First-principles data

Si self-diffusion along the Σ3 (111)[1-10] symmetric tilt grain boundary in diamond-cubic Si, charge 0 by PBEsol (remark: not checked against measurements) -> formation energy of the Si vacancy 3.48 eV, formation energy of the Si self-interstitial 2.89 eV